DFT results

[DFT (r2SCAN)] Sc₄Ga₂CN [P-3m1, #164]: elastic modulus c11 = 209 GPa, elastic modulus c12 = 61.9 GPa, elastic modulus c13 = 49.1 GPa, elastic modulus c33 = 213 GPa, elastic modulus c44 = 67.7 GPa, elastic modulus c14 = -1.9 GPa